Computed values

rVV10 predicts that a sheet of Sc2Ge2Se5 (space group P-3m1) (2 layers) has an average nearest-neighbor distance of 2.755 Å, a thickness excluding van der Waals radii of 29.06 Å and an avg. interlayer spacing of 16.08 Å. DFT (PBEsol) gives the (1 0 0) face of silica (space group I41/amd, #141) (slab thickness = 3.5 Å) an average nearest-neighbor distance of 1.689 Å, a film thickness measured between the outermost atomic centers of 2.238 Å and a separation of the closest pair of atoms of 1.669 Å. DFT (PBEsol) predicts that the (1 0 0) face of ordered In0.5Ga0.5P (space group Pmn21, #31) (slab thickness = 4.0 Å) has an average nearest-neighbor distance of 2.345 Å, a film thickness measured between the outermost atomic centers of 2.531 Å and a separation of the closest pair of atoms of 2.289 Å. DFT (PBEsol) gives a (001) thin film of aluminum (approx. thickness 10 Å, Ag instead of the outermost Al) an average nearest-neighbor distance of 2.749 Å, a thickness excluding van der Waals radii of 7.775 Å and a substituent–host nearest-neighbor distance in the film of 2.727 Å. PBE+D3(BJ) predicts that a two-dimensional crystal of CdCl6Ti (space group C2, #5) (thickness of 2 layers) has an average nearest-neighbor distance of 2.392 Å, a thickness excluding van der Waals radii of 8.682 Å and an avg. interlayer spacing of 5.853 Å. DFT (PBEsol) gives the (0 1 0) face of PPd3 (space group Pnma, #62) (slab thickness = 11.1 Å) an average nearest-neighbor distance of 2.305 Å, a film thickness measured between the outermost atomic centers of 9.879 Å and a separation of the closest pair of atoms of 2.279 Å. DFT (PBEsol) gives the (1 0 0) face of Mo2Ta (space group Fmmm, #69) (slab thickness = 7.9 Å) an average nearest-neighbor distance of 2.631 Å, a film thickness measured between the outermost atomic centers of 6.249 Å and a separation of the closest pair of atoms of 2.573 Å. DFT-LDA gives the (010) surface of TaNb2CN2 (space group Immm) (6.6 Å film) an average nearest-neighbor distance of 2.109 Å, a film thickness measured between the outermost atomic centers of 4.579 Å and a separation of the closest pair of atoms of 2.041 Å.